formula & system & theory & remark & mean reaction energy of the molecules added between 0 and 0.8 per nm² [eV] \\
\hline
amorphous HfO2 with 6.7 OH per nm² & inhibitor layer of (dimethylamino)dimethyl(3,3,3-trifluoropropyl)silane (bound by SiMe2(C2H4CF3)(NMe2) + H* → SiC5H10F3* + C2H7N), 1.19 nm² cell & rev-vdW-DF2//r²SCAN+rVV10 & r2SCAN+rVV10 missed its lab check on layers' densities and losses; one patch of a glass that a learned potential made & -1.15 \\